[MACE-MPA-0 (machine-learned potential)] hexagonal Bi2CuAgO4 (P-6m2, hexagonal): isotropic shear modulus μ (Hill approximation) = 18.61 GPa, E_VRH = 51.84 GPa, single-crystal elastic constant C11 = 105.1 GPa, single-crystal elastic constant C12 = 51.62 GPa, single-crystal elastic constant C13 = 68.26 GPa, single-crystal elastic constant C33 = 165.2 GPa
[SevenNet-0+D3(BJ) (machine-learned potential)] tetragonal LuScCu2O2Se2 (P4mm, tetragonal): isotropic shear modulus μ (Hill approximation) = 32.58 GPa, E_VRH = 89.15 GPa, single-crystal elastic constant C11 = 190.1 GPa, single-crystal elastic constant C12 = 88.80 GPa, single-crystal elastic constant C13 = 82.98 GPa, single-crystal elastic constant C33 = 138.3 GPa
[PET-OMat-S (machine-learned potential)] Ti4CrMoPt2 (P4/mmm), on the lattice of Ti4CrMoCo2: isotropic shear modulus μ (Hill approximation) = 73.04 GPa, E_VRH = 199.8 GPa, single-crystal elastic constant C11 = 374.7 GPa, single-crystal elastic constant C12 = 195.6 GPa, single-crystal elastic constant C13 = 189.0 GPa, single-crystal elastic constant C33 = 375.0 GPa
[EAM (force field)] tetragonal Ag5Cu3 (I4mm, tetragonal): isotropic shear modulus μ (Hill approximation) = 40.66 GPa, E_VRH = 110.3 GPa, single-crystal elastic constant C11 = 163.1 GPa, single-crystal elastic constant C12 = 119.7 GPa, single-crystal elastic constant C13 = 111.2 GPa, single-crystal elastic constant C33 = 151.2 GPa